DFT results

crystal  symmetry  system  method  remark  ²⁹Si isotropic hyperfine coupling constant [MHz]  anisotropic ²⁹Si hyperfine constant b (A∥ = a + 2b) [MHz]
alpha-quartz SiO₂  P3₂21  carbon–magnesium defect pair (CO–MgSi), charge -1, spin 1/2, about C1 symmetry, nucleus: Si with 3 O at 1.63 to 1.65 Å and 1 C at 1.79 Å, 1.79 Å from the atom with the most spin  DD-PBE0 on HSE06 geometries  the isotropic part lacks core polarization  54.3  -5.56